crystal, system, method, remark, reaction threshold energy from thermochemistry at 0 K [eV]
gas-phase electron-impact dissociative ionization e + TiH₂F → TiHF⁺ + H + 2e, -, CCSD(T)//ωB97X-D3(BJ), not checked against measurements, 10.41
gas-phase electron-impact dissociative ionization e + NH₃ → NH₂⁺ + H + 2e, -, PBE0-D3(BJ)//ωB97X-D3(BJ), -, 15.51
gas-phase electron-impact dissociative ionization e + GeCl₂Br₂ → GeClBr₂⁺ + Cl + 2e, -, ωB97M-V//ωB97X-D3(BJ), not checked against measurements, 11.92
gas-phase dissociative ionization e⁻ + AuMe(PF3) → AuMe⁺ + PF3 + 2 e⁻, -, r2SCAN-D4//ωB97X-D3(BJ), not checked against measurements, 11.07
gas-phase dissociative ionization e⁻ + Ru(allyl)I(CO) → Ru(allyl)(CO)⁺ + I + 2 e⁻, -, r2SCAN-D4//ωB97X-D3(BJ), not checked against measurements, 10.07
gas-phase dissociative ionization e⁻ + TeCl(OiPr) → Te(OiPr) + Cl⁺ + 2 e⁻, -, r2SCAN-D4//ωB97X-D3(BJ), not checked against measurements, 15.78
gas-phase dissociative ionization e⁻ + AlCl2(dmae) → AlCl2⁺ + dmae + 2 e⁻, dmae: 2-dimethylaminoethoxo, B2GP-PLYP-D3(BJ)//ωB97X-D3(BJ), not checked against measurements, 14.08
gas-phase electron-impact dissociative ionization e + SiCl₂(PH₃) → SiCl(PH₃)⁺ + Cl + 2e, -, B2GP-PLYP-D3(BJ)//ωB97X-D3(BJ), not checked against measurements, 10.66
gas-phase EI fragmentation pathway CF₂Br + e⁻ → CF₂ + Br⁺ + 2e⁻, -, PBE0-D3(BJ)//ωB97X-D3(BJ), not checked against measurements, 13.48
gas-phase dissociative ionization e⁻ + Cu(OH)(dmap) → Cu(OH) + dmap⁺ (rearranged) + 2 e⁻, dmap: 1-dimethylamino-2-propoxo, ωB97M-V//ωB97X-D3(BJ), not checked against measurements, 8.03
the gas-phase dissociative ionization e⁻ + ZnH(NEtMe) → Zn(NEtMe) + H⁺ + 2 e⁻, -, PBE0-D3(BJ)//ωB97X-D3(BJ), not checked against measurements, 17.00
the gas-phase ion-pair formation e⁻ + MnCl(CO) → MnCl⁻ + CO⁺ + e⁻, -, r2SCAN-D4//ωB97X-D3(BJ), not checked against measurements, 13.68